First-principles data

amorphous In-Zn oxide (In:Zn = 1:1), O atom (bonded to 4 Zn; 3.73 Å from the defect) at interstitial H (charge +1; as a hydroxyl; nearest metals Zn at 2.2 Å, Zn at 2.4 Å, Zn at 2.5 Å, In at 2.6 Å and In at 2.7 Å) | HSE06 on r2SCAN geometries (remark: such values missed their lab check; a learned potential made the glass; includes a lasting rearrangement of the glass) | quadrupole coupling C_Q of ¹⁷O: -2.43 MHz
amorphous In-Zn oxide (In:Zn = 5:1), O atom (bonded to 3 In and 1 Zn; 3.18 Å from the defect) at an O vacancy (charge 0; the missing O was bonded to 4 In; nearest metals In at 1.8 Å, In at 2.0 Å, In at 2.8 Å, In at 2.8 Å and In at 3.7 Å) | HSE06 on r2SCAN geometries (remark: such values missed their lab check; a learned potential made the glass; the structure isn't a minimum in HSE06; it may ionize in a larger cell; includes a lasting rearrangement of the glass) | quadrupole coupling C_Q of ¹⁷O: -2.97 MHz